Simulation summary

compound  system  method  remark  result
bare (10-10) surface of AlN  ordered monolayer of the amine C12H27N (R-NH2 → RNH2*, R = dodecyl), 4.32 molecules per nm², 2 per cell  BEEF-vdW on rev-vdW-DF2 geometries  not checked against measurements; protons moved, so the layer isn't quite the equation's product  per-molecule reaction energy ΔEr (from the uncoated surface and gaseous reactant, ΔEr < 0 favorable) -2.86 eV
bare GaN(10-10)  ordered monolayer of the thiol C11H25NS (R-SH → RS* + H*, R = 11-aminoundecyl, H* on a surface anion), 3.04 molecules per nm², 1 per cell  optB88-vdW on rev-vdW-DF2 geometries  not checked against measurements  per-molecule reaction energy ΔEr (from the uncoated surface and gaseous reactant, ΔEr < 0 favorable) -4.11 eV
bare (110) surface of RuAl  ordered monolayer of the sulfonic acid C18H38O3S (R-SO3H → RSO3* + ½ H2, R = octadecyl), 3.19 molecules per nm², 2 per cell  BEEF-vdW on rev-vdW-DF2 geometries  not checked against measurements; r2SCAN+rVV10's magnetism here may be an artefact  per-molecule reaction energy ΔEr (from the uncoated surface and gaseous reactant, ΔEr < 0 favorable) -2.43 eV; φ (uncoated substrate) 4.91 eV
bare Ir(111)  ordered monolayer of the amine C6H7N (R-NH2 → RNH2*, R = phenyl), 3.93 molecules per nm², 2 per cell  optB88-vdW on rev-vdW-DF2 geometries  not checked against measurements; a thicker slab probably binds a little more strongly  per-molecule reaction energy ΔEr (from the uncoated surface and gaseous reactant, ΔEr < 0 favorable) -1.36 eV
(0001) face of bare ruthenium  ordered monolayer of the carboxylic acid C7H5F9O2 (R-COOH → RCOO* + ½ H2, R = 1H,1H,2H,2H-perfluorohexyl), 2.27 molecules per nm², 1 per cell  optB88-vdW on rev-vdW-DF2 geometries  not checked against measurements  per-molecule reaction energy ΔEr (from the uncoated surface and gaseous reactant, ΔEr < 0 favorable) -1.95 eV
(111) face of bare nickel  ordered monolayer of the amine C8H19N (R-NH2 → RNH2*, R = octyl), 5.5 molecules per nm², 2 per cell  rev-vdW-DF2  not checked against measurements; not every molecule is bonded to the surface  per-molecule reaction energy ΔEr (from the uncoated surface and gaseous reactant, ΔEr < 0 favorable) -1.37 eV; area-normalized reaction energy with respect to the uncoated substrate and the vapor (negative values favorable) -7.5 eV/nm²
bare MgO(100)  ordered monolayer of the alcohol C4H10O (R-OH → RO* + H*, R = butyl, H* on a surface anion), 4.55 molecules per nm², 2 per cell  r2SCAN+rVV10 on rev-vdW-DF2 geometries  not checked against measurements; protons moved, so the layer isn't quite the equation's product  per-molecule reaction energy ΔEr (from the uncoated surface and gaseous reactant, ΔEr < 0 favorable) -1.13 eV
uncovered (10-10) surface of hexagonal wurtzite-type ZnO  ordered monolayer of the carboxylic acid C7H6O2 (R-COOH → RCOO* + H*, R = phenyl, H* on a surface anion), 2.98 molecules per nm², 1 per cell  BEEF-vdW on rev-vdW-DF2 geometries  not checked against measurements  per-molecule reaction energy ΔEr (from the uncoated surface and gaseous reactant, ΔEr < 0 favorable) -2.39 eV
(111) face of bare gold  ordered monolayer of the carboxylic acid C3H6O2 (R-COOH → RCOO* + ½ H2, R = ethyl), 4.58 molecules per nm², 1 per cell  BEEF-vdW on rev-vdW-DF2 geometries  not checked against measurements; without the herringbone reconstruction  per-molecule reaction energy ΔEr (from the uncoated surface and gaseous reactant, ΔEr < 0 favorable) 0.36 eV; φ (uncoated substrate) 5.34 eV
bare rutile SnO2(110)  ordered monolayer of the carboxylic acid C12H22O2 (R-COOH → RCOO* + H*, R = undec-10-enyl, H* on a surface anion), 2.33 molecules per nm², 1 per cell  r2SCAN+rVV10 on rev-vdW-DF2 geometries  not checked against measurements; sensitive to the slab's thickness  per-molecule reaction energy ΔEr (from the uncoated surface and gaseous reactant, ΔEr < 0 favorable) -3.69 eV
bare Pt(111)  ordered monolayer of the sulfonic acid C12H26O3S (R-SO3H → RSO3* + ½ H2, R = dodecyl), 3.75 molecules per nm², 1 per cell  optB88-vdW on rev-vdW-DF2 geometries  not checked against measurements  per-molecule reaction energy ΔEr (from the uncoated surface and gaseous reactant, ΔEr < 0 favorable) -1.89 eV
bare (100) surface of TiN  ordered monolayer of the phosphonic acid C11H23O3P (R-PO(OH)2 → RPO3H* + ½ H2, R = undec-10-enyl), 3.2 molecules per nm², 2 per cell  rev-vdW-DF2  not checked against measurements  per-molecule reaction energy ΔEr (from the uncoated surface and gaseous reactant, ΔEr < 0 favorable) -3.77 eV; area-normalized reaction energy with respect to the uncoated substrate and the vapor (negative values favorable) -12.1 eV/nm²; φ (uncoated substrate) 3.18 eV